Calculated properties

With r2SCAN, we obtain for a neutral Ti vacancy in alpha-Ti [P63/mmc] (36-atom cell) a density of states within about 0.4 eV of the Fermi energy of 1.112 states/eV per atom.